Calculated properties

Crystal, Symmetry, Functional, Result
AlZr4N2S, P-6m2, r2SCAN, nearest neighbours (Zr–N) 2.27 Å; nearest neighbours (Zr–S) 2.65 Å; nearest neighbours (Al–Zr) 2.99 Å
HoIrGe, Pnma, r2SCAN, nearest neighbours (Ir–Ge) 2.54 Å; nearest neighbours (Ho–Ge) 2.95 Å
cubic Sr2MgMoO6, -, r2SCAN, nearest neighbours (Mo–O) 1.91 Å; nearest neighbours (Mg–O) 2.04 Å; nearest neighbours (Sr–O) 2.79 Å
Rb3La2PmSe6, C2/m, r2SCAN+rVV10, nearest neighbours (Pm–Se) 2.97 Å; nearest neighbours (La–Se) 3.02 Å; nearest neighbours (Rb–Se) 3.43 Å
Mo2GeC, P63/mmc, r2SCAN, nearest neighbours (Mo–C) 2.13 Å; nearest neighbours (Mo–Ge) 2.69 Å
Y2Ni8P, Amm2, r2SCAN, nearest neighbours (Ni–P) 2.14 Å; nearest neighbours (Ni–Ni) 2.38 Å; nearest neighbours (Y–Ni) 2.77 Å
C6H6ClN5, P21, r2SCAN+rVV10, nearest neighbours (H–N) 1.05 Å; nearest neighbours (C–H) 1.08 Å; nearest neighbours (N–N) 1.30 Å; nearest neighbours (C–N) 1.33 Å; nearest neighbours (C–C) 1.37 Å; nearest neighbours (H–Cl) 1.98 Å
Y3CoNi2, P4/mmm, r2SCAN, nearest neighbours (Y–Ni) 2.90 Å; nearest neighbours (Y–Co) 2.92 Å
CuGaSn, R-3m, r2SCAN, nearest neighbours (Cu–Ga) 2.47 Å; nearest neighbours (Cu–Sn) 2.64 Å
Sr6IrAg, P-31c, r2SCAN, nearest neighbours (Sr–Ir) 2.94 Å; nearest neighbours (Sr–Ag) 3.21 Å
Ca3SnS4, P4/mmm, r2SCAN, nearest neighbours (Ca–S) 2.84 Å; nearest neighbours (Sn–S) 2.86 Å
YAuSe2, Pc, r2SCAN, nearest neighbours (Au–Se) 2.50 Å; nearest neighbours (Y–Se) 2.90 Å
Mg3Ag2Al, Fd-3m, r2SCAN, nearest neighbours (Ag–Al) 2.68 Å; nearest neighbours (Mg–Ag) 2.82 Å
CaSb, P-62m, r2SCAN+rVV10, nearest neighbours (Sb–Sb) 2.91 Å; nearest neighbours (Ca–Sb) 3.20 Å
Sc4NiAg3, P4/mmm, r2SCAN, nearest neighbours (Sc–Ni) 2.77 Å; nearest neighbours (Sc–Ag) 2.94 Å
NdCu4Al8, I4/mmm, r2SCAN, nearest neighbours (Cu–Al) 2.56 Å; nearest neighbours (Al–Al) 2.65 Å; nearest neighbours (Nd–Al) 3.07 Å
Sr2AuZn4Si3, P-4m2, r2SCAN, nearest neighbours (Zn–Si) 2.46 Å; nearest neighbours (Au–Zn) 2.59 Å; nearest neighbours (Sr–Si) 3.25 Å
K2TlPuO6, Fm-3m, r2SCAN, nearest neighbours (Pu–O) 1.99 Å; nearest neighbours (Tl–O) 2.24 Å; nearest neighbours (K–O) 2.99 Å
Cs2SrPu2O7, I4/mmm, r2SCAN, nearest neighbours (Pu–O) 1.97 Å; nearest neighbours (Sr–O) 2.85 Å; nearest neighbours (Cs–O) 3.10 Å
ordered Hf0.5Zr0.5CuGe2, P4mm, r2SCAN, nearest neighbours (Cu–Ge) 2.46 Å; nearest neighbours (Ge–Ge) 2.67 Å; nearest neighbours (Hf–Ge) 2.79 Å; nearest neighbours (Zr–Ge) 2.80 Å
strontiohurlbutite (SrBe2(PO4)2), -, r2SCAN, nearest neighbours (P–O) 1.52 Å; nearest neighbours (Be–O) 1.59 Å; nearest neighbours (Sr–O) 2.56 Å
Mg4Zn2In, R-3m, r2SCAN, nearest neighbours (Mg–Zn) 2.74 Å; nearest neighbours (Mg–In) 2.98 Å
Ba6ZnIn2, P42/mnm, r2SCAN, nearest neighbours (Ba–Zn) 3.41 Å; nearest neighbours (Ba–In) 3.75 Å
CaSn4, Imma, r2SCAN, nearest neighbours (Sn–Sn) 2.94 Å; nearest neighbours (Ca–Sn) 3.33 Å
Ta6MoCr, I4/mmm, r2SCAN, nearest neighbours (Ta–Cr) 2.75 Å; nearest neighbours (Ta–Mo) 2.75 Å; nearest neighbours (Ta–Ta) 2.85 Å
Cs3VO3Se, P21/m, r2SCAN+rVV10, nearest neighbours (V–O) 1.69 Å; nearest neighbours (V–Se) 2.37 Å; nearest neighbours (Cs–O) 2.92 Å
AcFeCoB2, I-4m2, r2SCAN, nearest neighbours (Co–B) 1.99 Å; nearest neighbours (Fe–B) 1.99 Å; nearest neighbours (Ac–Fe) 3.21 Å
Pt2ZnGa, P4/mmm, r2SCAN, nearest neighbours (Pt–Ga) 2.69 Å; nearest neighbours (Pt–Zn) 2.69 Å
Ta2MnFe5B2, P4/mbm, r2SCAN, nearest neighbours (Fe–B) 2.09 Å; nearest neighbours (Ta–B) 2.44 Å; nearest neighbours (Mn–Fe) 2.46 Å
Hf4Pd, I4/mmm, r2SCAN, nearest neighbours (Hf–Pd) 2.88 Å; nearest neighbours (Hf–Hf) 3.09 Å
Fr2ScF5, P4/mmm, r2SCAN, nearest neighbours (Sc–F) 2.00 Å; nearest neighbours (Fr–F) 3.21 Å
V2Ni9Pt, P4/mmm, r2SCAN, nearest neighbours (V–Ni) 2.40 Å; nearest neighbours (Ni–Ni) 2.46 Å; nearest neighbours (Ni–Pt) 2.51 Å